DFT results

| Formula | Symmetry | Theory | Remark | Enthalpy of formation [eV atom⁻¹] |
|---|---|---|---|---|
| ZnGa2GeN4 | I-42m | GGA-PBEsol | - | -0.44 |
| Ba2SrGa2 | P-3m1 | MACE-MPA-0 (machine-learned potential) | - | -0.27 |
| NbWTi2C4 | R3m | RPA@r²SCAN | - | -0.62 |
| Cs3Ag3Sb2 | R-3m | BLYP | doubtful: it includes the strain energy of another functional's geometry | -0.42 |